DFT results

| Crystal | Symmetry | System | Functional | Remark | Result | experiment |
|---|---|---|---|---|---|---|
| cubic LiI | Fm-3m | - | HSE06 | - | a-axis length 5.984 Å; ρ 4.149 g/cm3; mean nearest-neighbour (NN) spacing 2.992 Å; shortest interatomic contact 2.992 Å | a = 6 Å (rock salt, X-ray diffraction), density = 4.06 g/cm³ (activated scintillator) |
| hexagonal Sc2Al | P63/mmc | In_Al, doped with 25% indium | r2SCAN | - | a-axis length 4.930 Å; c-axis length 6.205 Å; ⟨dNN⟩ (dopant site, 11-fold coordination) 3.132 Å; volumetric strain based on volume per atom 2.195 % | - |
| Hf2NiSi3 | Fmmm | - | r2SCAN | - | a-axis length 7.255 Å; b 7.670 Å; c-axis length 13.27 Å | - |
| orthorhombic Ag2CuSn | Pmmn | - | r2SCAN | - | a-axis length 4.658 Å; b 5.727 Å; c-axis length 5.191 Å | - |
| trigonal TiSnPt2Se8 | P3m1 | Ga_Sn, 1-in-4 replacement | r²SCAN+D3(BJ) | - | a-axis length 3.713 Å; c-axis length 22.21 Å; ⟨dNN⟩ (dopant site, 6-fold coordination) 2.595 Å; volumetric strain based on volume per atom -2.478 % | - |
| orthorhombic BaSi2 | Pnma | Cs_Ba (11-fold site), doped with 6.25% cesium | r2SCAN | - | a-axis length 9.027 Å; b 6.794 Å; c-axis length 11.64 Å; ⟨dNN⟩ (dopant site, 11-fold coordination) 3.671 Å; volumetric strain based on volume per atom 0.897 % | - |
| trigonal SrIr2O6 | P-31m | Fe_Ir, 1-in-6 replacement | r2SCAN | doubtful | a-axis length 5.221 Å; c-axis length 5.258 Å; ⟨dNN⟩ (dopant site, 6-fold coordination) 1.862 Å; volumetric strain based on volume per atom -2.069 % | - |
| orthorhombic TiRu3Al2 | Cmmm | - | r2SCAN | - | a-axis length 4.247 Å; b 12.71 Å; c-axis length 3.032 Å; ρ 8.218 g/cm3; mean nearest-neighbour (NN) spacing 2.595 Å; shortest interatomic contact 2.591 Å | - |